DFT results

r2SCAN-D4//ωB97X-D3(BJ) gives dissociative electron attachment to gas-phase CoF(CO)2 yielding F⁻ and Co(CO)2 (remark: not checked against measurements; the double hybrid and the other functionals disagree) a thermochemical threshold Eth(0 K) of 1.42 eV. r2SCAN+rVV10 predicts that Ta(OMe)5 adsorbed on bare Cu(111) (molecularly adsorbed at 0.67 per nm²) has a sum of the net atomic Bader charges over the adsorbate of -0.15 e and a Φ(with adsorbate) − Φ(without adsorbate) of -1.31 eV. DD-RSH-CAM gives substitutional Ge on the C site in 4H-SiC (space group P63mc) (at the 2b Wyckoff position with 4 Si nearest neighbours, average distance 1.88 Å) an emission linewidth at room temperature for electron capture by the +1 charge state of 0.43 eV. HSE06 + a hydrogenic model with r2SCAN's band mass predicts that substitutional H on the O site in cubic SrTiO3 (space group Pm-3m) (remark: the host's gap is unsure; this method missed its lab check) has an E(1+/0) - E_VBM of 3.33 eV and an E_CBM - E(1+/0) of 0.00 eV. rev-vdW-DF2 with HSE06 band edges predicts that substitutional Ag on the Zn site in ZnInGaO4 (space group R3m) (atoms exchanged with reservoirs of the pure elements) (remark: not checked against measurements) has a formation energy (EF = Eg/2) of 3.92 eV and an equilibrium charge state for a mid-gap Fermi level of 1 e. ωB97X-D3(BJ) predicts that gaseous SO⁺ (doublet, cation of: sulfur monoxide) has a distance between the sulfur and oxygen atoms of 1.413 Å. DFT-PBEsol predicts that TiO2:Sn (rutile, 1 Sn_Ti in 8 f.u.) (C2/m film in (001) orientation, strained 0% along both in-plane directions) (remark: not checked against measurements) has an energy of the strained cell relative to the stress-free cell of 0.0 meV per formula unit and a mean in-plane stress σ∥ (tension positive) of 0.0 GPa. DFT-HSE06 predicts that interstitial Si in β-Si3N4 (space group P63/m) (charge -1, spin 1/2, about Cs symmetry, nucleus: N with 3 Si at 1.74 to 1.76 Å, 2.89 Å from the atom with the most spin) has a ¹⁴N HFC principal value Aii (lowest in magnitude) of -0.84 MHz, an intermediate-magnitude principal value of the ¹⁴N hyperfine tensor of -1.04 MHz, a ¹⁴N hyperfine A-tensor eigenvalue with the largest absolute value of -1.46 MHz and a core contribution to A_iso(¹⁴N) of 0.24 MHz.